InCuBaSi2 (space group No. 119) | vdW-DF3-opt1 | mean atomic volume 21 Å^3/atom
L21 InAu2Zr | WC (remark: doubtful) | Fermi velocity averaged over the Fermi surface 7.053 10⁵ m/s